C4 Hf1 W2 Zr1 in C2/m by SevenNet-0 (machine-learned potential) => lowest optical phonon at the zone centre (negative if imaginary) 54.49 cm⁻¹
H6 Pb2 Zn1 in P21/c by optB88-vdW => lowest optical phonon at the zone centre (negative if imaginary) -67.33 cm⁻¹